DFT results

Within optB88-vdW, PtAgCu2 in Cmmm is found to have an enthalpy of formation of -0.06 eV per atom.
Within GGA-PBEsol, MgCd3Se4 in P-43m, no. 215 is found to have an enthalpy of formation of -0.72 eV per atom.